Calculated properties

[RPBE//rev-vdW-DF2] elementary step CH3C* + O* → CH2C* + OH* on Pt(111): ΔE‡ from the separately adsorbed reactants = 1.64 eV
[r2SCAN] low-density a-InGaZnO4 (ρ = 5.53 g/cm³), Ga atom (neighbours O at 1.81, 1.83 and 1.88 Å; H at 1.65 Å; nearest metal Ga at 3.11 Å; 1.65 Å from the defect) at an O vacancy holding one H (charge +1; as H on metal; the missing O was bonded to 3 In and 1 Ga; nearest metals Ga at 1.9 Å, In at 2.2 Å, In at 2.4 Å, In at 2.6 Å and Zn at 3.3 Å) (remark: not checked against measurements; a learned potential made the glass; includes a lasting rearrangement of the glass; without the cell's charged background, about 0.2 eV higher per unit of positive charge; with the core hole its sign may differ): initial-state contribution to the Ga 1s binding energy shift from the average over Ga atoms in the defect-free film = 0.10 eV, change in the atom's initial-state Ga 1s binding energy on introducing the defect = 0.36 eV
[RPBE ΔSCF on r2SCAN+rVV10 geometries] bare Ru(0001) slab, surface Ru atom (bonded to 9 Ru, and to C of the adsorbate; 0.1 Å above the adsorbate-free surface's top heavy atom; one of 3 alike) beside intact adsorbed CF, adsorbed at an areal density of 0.99/nm² (remark: its lab check passed, but had no case like this): Ru 3d5/2 core-level binding energy (CLBE, Fermi-level reference, aligned to one measured peak) = 279.73 eV, Ru 3d5/2 binding energy shift relative to the substrate peak = -0.26 eV
[RPBE//rev-vdW-DF2] CH adsorbed on Si-terminated CoSi2(111) (remark: the same calculation in rev-vdW-DF2 missed its lab check): energy of formation from CH4(g) and H2(g) = 2.31 eV
[PBEsol ΔSCF on r2SCAN+rVV10 geometries] α-cristobalite SiO2(101) slab with single (Q3) silanols at a coverage of 4.9 nm⁻², C atom (bonded to 3 H and C; one of 6 alike) of intact adsorbed Al(iBu)3, adsorbed at an areal density of 0.61/nm² (remark: not checked against measurements): core-level C 1s binding-energy shift (relative to C bonded to 3 H and C in gaseous Al(iBu)3) = -0.54 eV
[transition-state theory on RPBE//r2SCAN+rVV10] amorphous HfO2 with a surface OH concentration of 6.7 per nm², reaction O-HfCl3* + H2O → O-HfCl2(OH)* + HCl (co-reactant's ligand exchange; following O-H* + HfCl4 → O-HfCl3* + HCl; the grafted Hf is bonded to one O and one OH of the surface), 1.19 nm² simulation cell (remark: r2SCAN+rVV10 missed its lab check on barriers; one patch of a glass that a learned potential made; the barrier may be largely the molecule's release from another site; the products lie above the transition state): log10 of the rate coefficient in s⁻¹ for crossing the barrier out of the adsorbed state at 300 °C = 7.5, log10 of the rate coefficient in s⁻¹ for crossing the barrier out of the adsorbed state at 400 °C = 8.2
[r2SCAN+rVV10] OH-terminated amorphous Al2O3 (7.2 OH nm⁻²), reaction O-H* + MoCl5 → O-MoCl4* + HCl at a full inhibitor layer of butyl(dimethylamino)dimethylsilane (bound by SiMe2(nBu)(NMe2) + H* → SiC6H15* + C2H7N; 2.7 per nm²), 1.11 nm² periodic slab model (remark: not checked against measurements; one patch of a glass that a learned potential made; the slab has a lower form): reaction energy from the separated reactants to the separated products = 1.46 eV
[r2SCAN+rVV10 with HSE06 band edges] hexagonal molybdenum ditelluride, Ge_Te defect, at the chemical-potential limit giving the lowest formation energy, Δμ(Ge) = 0 eV, Δμ(Te) = -0.19 eV (elemental references) (remark: not checked against measurements): defect formation energy ΔH_D,q (q = 0, E_F = E_V) = 1.47 eV, defect formation energy E^f for a mid-gap Fermi level = 1.47 eV
[ωB97M-V//ωB97X-D3(BJ)] the gas-phase dissociation RuOI2⁺ → RuOI + I⁺ (remark: not checked against measurements; includes a large, rough spin-orbit shift; a ground state's spin is unsure): fragmentation energy at 0 K = 3.52 eV
[transition-state theory with Eckart tunneling on PW6B95-D3(BJ)//ωB97X-D3(BJ)] vapor-phase ligand metathesis of Co(CH2CHCH2)(CO)3 with AlH3 giving CoH(CO)3 and AlH2(CH2CHCH2) (remark: not checked against measurements): log10 of the high-pressure-limit rate constant (cm³ molecule⁻¹ s⁻¹) at 100 °C = -17.4, log10 of the high-pressure-limit rate constant (cm³ molecule⁻¹ s⁻¹) at 200 °C = -16.5, log10 of the high-pressure-limit rate constant (cm³ molecule⁻¹ s⁻¹) at 300 °C = -15.8, log10 of the high-pressure-limit rate constant (cm³ molecule⁻¹ s⁻¹) at 400 °C = -15.3
[TASK] V_O near the a-Al2O3/a-SiO2 interface, d = 0.1 Å from interface 2 into a-SiO2, first shell 1 Al / 1 Si (remark: one site in one model; a metastable level in HSE06; includes a wider rearrangement of the stack; not converged with the cell's size; the same calculation in HSE06 missed its lab check): thermodynamic transition level ε(+1/0) relative to the valence band maximum of amorphous Al2O3 = 0.63 eV
[r2SCAN+rVV10//rev-vdW-DF2] CH3O* on Si-terminated TiSi2(021) (C49 phase, cell with a < c < b) (remark: the same calculation in rev-vdW-DF2 missed its lab check): E_f [CH4(g)/H2O(g)/H2(g) reference] = -0.39 eV
[HSE06] silicon, V_Si–Te_Si pair, charge -1, spin 1/2, about Cs symmetry, nucleus: Si with 4 Si at 2.36 to 2.39 Å, 4.05 Å from the atom with the most spin, mean of 2 alike (remark: the isotropic part lacks core polarization): ²⁹Si A-tensor principal component of least magnitude = -21.4 MHz, middle principal silicon-29 HFC value by magnitude = -22.2 MHz, largest-magnitude principal value of the ²⁹Si hyperfine tensor = -33.8 MHz
[r2SCAN+rVV10] bare Mo(110) slab, surface Mo atom (bonded to H and 10 Mo, and to 2 C of the adsorbate; 0.2 Å above the adsorbate-free surface's top heavy atom) beside intact adsorbed (benzene)(1,3-cyclohexadiene)ruthenium, adsorbed at an areal density of 0.89/nm² (remark: partly dissociated, with a bond stretched by over 18%): Mo-H bond distance = 2.01 Å, minimum bond distance r_min(Mo–Mo) = 2.70 Å, length of the longest molybdenum–molybdenum bond = 3.24 Å, shortest Mo–C_ads bond distance = 2.19 Å, longest Mo–C(ads) bond length = 2.48 Å
[HSE06 on r2SCAN geometries] amorphous In-Ga-Zn oxide (In:Ga:Zn = 4:2:3), O atom (bonded to 3 In; 3.17 Å from the defect) at an O vacancy (charge 0; the missing O was bonded to 3 In; nearest metals In at 1.5 Å, In at 2.1 Å, In at 2.5 Å, Zn at 2.8 Å and Zn at 3.3 Å) (remark: such values missed their lab check; a learned potential made the glass; the sign means little, as η is near 1): ¹⁷O quadrupolar coupling constant C_Q = -3.82 MHz
[B3LYP-D4/C-PCM with no outer waters] [Ni(HO2)(OH)(H2O)4]⁰(aq), octahedral, triplet, ligand bound by 1 O, protonated at O; ligand, in any protonation state: peroxide: bond length r(O-H) at the H bearing the most positive charge = 0.971 Å, ZPE = 333.8 kJ mol⁻¹, Ni coordination number = 6
[r2SCAN] Ta [Im-3m], neutral Ta vacancy (remark: not checked against measurements): defect formation energy = 3.17 eV
[ωB97M-V//ωB97X-D3(BJ)] I atom loss from gaseous GeFI3 to form GeFI2 (remark: not checked against measurements): bond cleavage energy at 0 K = 2.30 eV
[HSE06 on r2SCAN geometries] amorphous indium gallium zinc oxide with an atomic ratio of In:Ga:Zn = 2:2:1, O atom (bonded to 2 In and 1 Ga; 3.39 Å from the defect) at interstitial H (charge -1; as a hydroxyl; nearest metals Zn at 2.4 Å, Ga at 2.5 Å, In at 2.5 Å, In at 3.0 Å and Ga at 3.2 Å) (remark: such values missed their lab check; a learned potential made the glass; it may ionize in a larger cell; metals trap two of the electrons, and in HSE06 such forms are almost never as stable as charge +1): ¹⁷O quadrupolar coupling constant C_Q = 5.61 MHz
[LAK on r2SCAN geometries] amorphous In-Ga-Zn oxide (In:Ga:Zn = 3:1:1), In atom (neighbours O at 2.08, 2.14, 2.21, 2.23, 2.26 and 2.35 Å; nearest metal Zn at 3.11 Å; 5.01 Å from the defect) at an O vacancy holding one H (charge 0; as H on metal; the missing O was bonded to 4 In; nearest metals In at 2.1 Å, In at 2.1 Å, In at 2.6 Å, In at 2.6 Å and In at 2.9 Å) (remark: a learned potential made the glass; it may ionize in a larger cell; this form is never the stable one in HSE06): spin-up minus spin-down s-electron count in the atomic PAW sphere = 0.005 electrons, p-electron spin moment of the atom within its PAW sphere = 0.002 electrons, d component of the site-projected spin magnetisation (PAW sphere) = 0.000 electrons
[PBEsol ΔSCF on r2SCAN+rVV10 geometries] bare RuAl (110) substrate, Si atom (bonded to 4 F, and to 2 Ru of the surface) of intact adsorbed SiF4, adsorbed at an areal density of 1.00/nm² (remark: its lab check passed, but had no case like this; partly dissociated, with a bond stretched by over 18%; at best metastable, as a reacted form is lower): Si 2p3/2 core-level binding energy (CLBE, Fermi-level reference, aligned to one measured peak) = 101.76 eV
[a mean-field microkinetic model on rev-vdW-DF2 (worse than guessing on published processes)] thermal ALD of Mo3Si on Si-terminated Mo3Si(110) from MoOCl4, then SiH2Cl2, doses: 10 Pa for 2 s then 100 Pa for 10 s, with 5 s purges (remark: this model missed its lab check; some by-products' volatility is assumed; saturation is unsure, as dense layers rebuild the surface; no growth of Mo3Si, with solid SiO2 favoured; that may be false, as this functional puts deposition too far uphill; not yet steady): net number of Mo atoms deposited per unit area per cycle at 100 °C = 0.00 atoms/nm², net number of Si atoms deposited per unit area per cycle at 100 °C = 0.086 atoms/nm²
[r2SCAN+rVV10] HCl/MgO(100) (2.8 molecules nm⁻² adsorbed on the clean surface), in-plane supercell area: 1.41 nm2 (remark: a rebuilt layer, which a real surface needn't reach; from a provisional projection): initial-state average ICOHP of the back bonds to O left unbroken, for surface Mg that gains 1 added Cl neighbors = -1.37 eV, post-modification mean ICOHP of surviving back bonds to O at surface Mg bonded to 1 added Cl = -1.25 eV
[optB88-vdW//rev-vdW-DF2] CHNH2* → CHNH* + H* on Co(0001) (remark: not checked against measurements): surface reaction energy ΔE, each adsorbate in its own cell = -0.49 eV